Crystal, Space group, Case, Theory, Remark, Result
tetragonal Ag2LaSn2, I4/mmm, -, DFT-LDA, -, density of states N(E) averaged over approximately E_F ± 0.4 eV 0.283 states/eV per atom
orthorhombic Cd2F5K, Immm, "oxygen substitutional on fluorine (O_F) (3-fold site), 1 in 20", HSE, doubtful, calculated largest gap near E_F 3.263 eV
orthorhombic As3Ga5InP3, Pmm2, "tin substitutional on arsenic (Sn_As) (site 1 of 2), 1 in 6", r²SCAN, -, "unit-cell edge length a 3.963 Å; unit cell dimension b 12.07 Å; lattice constant c 5.725 Å; ⟨d_NN⟩ (dopant site, 4-fold coordination) 2.591 Å; relative change in volume per atom 2.179 %"
tetragonal HgTi, P4/mmm, -, vdW-DF-cx, doubtful: it includes the strain energy of another functional's geometry, enthalpy of formation -0.25 eV atom⁻¹